Computed values

| formula | symmetry | method | result |
|---|---|---|---|
| intermetallic SrPd | Pnma | r²SCAN | Pd–Pd nearest-neighbor distance 2.76 Å; first-neighbor distance r(Sr–Pd) 3.19 Å |
| LiP2 | P21/c | r²SCAN | P–P nearest-neighbor distance 2.19 Å; first-neighbor distance r(Li–P) 2.49 Å |
| LaFe12O19 | P63/mmc | r2SCAN+U | first-neighbor distance r(Fe–O) 1.86 Å; first-neighbor distance r(La–O) 2.68 Å |
| rhodium fluoride RhF₄ | Cmmm | r2SCAN+rVV10 | first-neighbor distance r(Rh–F) 1.86 Å |